DFT results

Crystal; Space group; Case; Method; Remark; WF [eV]
YGeS; I4/mmm; (100) surface, 3.7 Å film; HISS; -; 4.56
Zr2ZnAl; I4/mmm, tetragonal; (1 0 0) face, 10.7 Å film; HISS; -; 3.96
CoSe2; -; slab cut parallel to the (001) plane, about 10 Å thick, with S for the outermost Se; MS-B86bl; -; 5.13
Sc4PtIn3; P4/mmm; (110) surface, 4.6 Å film; r2SCAN meta-GGA; -; 3.62
MnRhTe; -; slab cut parallel to the (110) plane, about 11 Å thick (on the ordered crystal's own axes); DFT (PBEsol); -; 4.44
Ti2Te; C2/m; (001) surface, 9.4 Å film; DFT (PBEsol); -; 3.75
Ni3AgSn2Bi; Cm, monoclinic; (0 1 0) face, 4.2 Å film; r²SCAN+rVV10; -; 4.50
HfNbPd; P4/nmm, tetragonal; (1 0 0) face, 8.5 Å film; HSE06 hybrid DFT; -; 3.54
PtAg5; P-62m, hexagonal; (10-10) face, 8.5 Å film; HSE06 hybrid DFT; doubtful; 4.07
ZrWSi; -; slab cut parallel to the (001) plane, about 8 Å thick (on the ordered crystal's own axes); DFT (PBEsol); -; 4.21
Ir4CuGa3; I4/mmm; (100) surface, 6.4 Å film; DFT (PBEsol); -; 5.10
CoCuAl3; R3m, rhombohedral; (11-20) face, 8.2 Å film; r2SCAN meta-GGA; doubtful; 4.09
W5Mo7; C2/m, monoclinic; (1 0 0) face, 20.0 Å film; r2SCAN meta-GGA; -; 4.66
GeSi3C3Sn; Amm2, orthorhombic; (0 1 0) face, 13.8 Å film; r²SCAN+SOC; -; 4.93
CaAs2; P21/m, monoclinic; (0 1 0) face, 3.8 Å film; r2SCAN meta-GGA; -; 4.09
Y8Al; I4/mmm, tetragonal; (1 1 0) face, 14.8 Å film; DFT (PBEsol); -; 3.06
Ti3VC2P2; P3m1, trigonal; (11-20) face, 7.8 Å film; r2SCAN meta-GGA; -; 4.24
theta-CuGa2; -; (0 0 1) face, 5.8 Å film; DFT-LDA; -; 4.69
RhAsP; P21/c; (110) surface, 8.0 Å film; DFT (PBEsol); -; 4.65
NiIn2; Fddd, orthorhombic; (0 1 0) face, 7.0 Å film; DFT (PBEsol); -; 4.25
Pd2AuSi4; R-3m, rhombohedral; (11-20) face, 9.7 Å film; HSE06 hybrid DFT; -; 4.56
La2ScTe2S2; I4/mmm; (100) surface, 9.5 Å film; r2SCAN meta-GGA; -; 3.13
Sc3Pd2In3; P-62m; (10-10) surface, 6.4 Å film; optB88-vdW; -; 3.90
Hf2CuGe; P21/m, monoclinic; (1 1 0) face, 9.0 Å film; DFT (PBEsol); -; 4.78